{"formula": "MgIn2GaSn2", "sg": "Ibam", "xc": "GGA-PBEsol", "remark": "doubtful", "density of states N(E) averaged over approximately EF ± 0.4 eV [states/eV per atom]": 0.393}
{"formula": "LaCoNb2O7Cl", "sg": "P4/mmm", "xc": "PET-OMat-S (machine-learned potential)", "remark": "without LO-TO splitting", "highest phonon wavenumber at q = 0 (without LO–TO splitting) [cm^-1]": 958}
{"formula": "C20H8S2", "sg": "P2_1/c", "case": "pressurized to 4.5 GPa", "xc": "HSE06+D3(BJ)", "calculated minimum direct band gap [eV]": 2.510}
{"formula": "FeSi-type CrGe", "xc": "GGA-PBEsol", "density of states N(E) averaged over approximately EF ± 0.2 eV [states/eV per atom]": 0.974, "spin polarization ratio near the Fermi energy [%]": 29.04, "maximum atom-resolved spin moment [Bohr magnetons]": 0.771}
{"formula": "Mg2TiNbIr2Zn2", "sg": "P-4m2", "xc": "r²SCAN", "mass density [g/cm3]": 9.509, "mean nearest-neighbour (NN) spacing [Å]": 2.692, "a [Å]": 4.436, "lattice parameter c [Å]": 6.252, "average Nb-site bond length (8 nearest neighbors) [Å]": 2.727}
{"formula": "IrCo5Ni", "sg": "Cmmm", "case": "+2% (100) biaxial strain", "xc": "MACE-MPA-0 (machine-learned potential)", "strain energy Es [meV atom⁻¹]": 7.987, "average in-plane stress (tensile positive) [GPa]": 5.149}
{"formula": "Cu2GaAlSe4", "sg": "Fmm2", "xc": "GGA-PBEsol", "average volume per atom [Å3/atom]": 21.4}
{"formula": "sudovikovite (PtSe2)", "case": "+1.12% [1-100]/[11-20] shear strain", "xc": "r²SCAN+D3(BJ)", "calculated energy gap [eV]": 0.00, "observed": "PtSe2 (1T, P-3m1): band gap = 0.62 eV (film, bilayer, scanning tunneling spectroscopy)"}
{"formula": "Ti2MnPd2CoAl2", "sg": "P-4m2", "xc": "HSE", "remark": "doubtful", "maximum atom-resolved spin moment [Bohr magnetons]": 1.818}
{"formula": "Lu4Te3S4", "sg": "C2/m", "xc": "r²SCAN", "electron effective mass [m₀]": 0.33}
{"formula": "TaCr2C2", "sg": "R-3m", "xc": "r²SCAN+rVV10", "density of states N(E) averaged over approximately EF ± 0.2 eV [states/eV per atom]": 0.924}
{"formula": "Zn3CrO6", "sg": "R3", "xc": "LDA+U", "average volume per atom [Å3/atom]": 9.7}
{"formula": "Sr4Sn3O10", "sg": "I4/mmm", "xc": "rigid-ion Morse (force field)", "bulk modulus K [GPa]": 133}
{"formula": "beta-cristobalite SiO2", "sg": "I-42d", "case": "+2.4% (100) biaxial strain", "xc": "HSE", "lattice parameter c [Å]": 7.512, "mass density [g/cm3]": 2.028, "mean nearest-neighbour (NN) spacing [Å]": 1.610, "shortest bond length from O to its first coordination sphere [Å]": 1.608, "longest O bond length in the first coordination shell [Å]": 1.613, "out-of-plane strain ε⊥ for the (100) orientation [%]": 0.911, "observed": "unstrained SiO2 (phase not stated): density = 2.66 g/cm³ (specific gravity); unstrained SiO2 (β-cristobalite, I-42d): a = 5.07, c = 7.17 Å"}
{"formula": "Rb2BaPtO4", "sg": "I-4m2", "xc": "optB88-vdW", "remark": "doubtful: a missing or small moment may come from starting with too little spin, or none", "calculated energy gap [eV]": 0.00}
{"formula": "HgGaBr4", "sg": "P-1", "xc": "evGW0@PBEsol", "calculated energy gap [eV]": 4.35}